Calculated properties

zinc telluride (+2% (111) biaxial strain) was studied in GGA-PBE (remark: doubtful), where its static dielectric constant κ equals 12.8. In experiments on unstrained ZnTe (zincblende, F-43m), the static permittivity is 9.7 (300 K).

MgZnSe2 [R3m] (+0.5% uniaxial strain along [11-20]) was studied in HSE06@PBE, where its calculated band-gap energy equals 2.62 eV.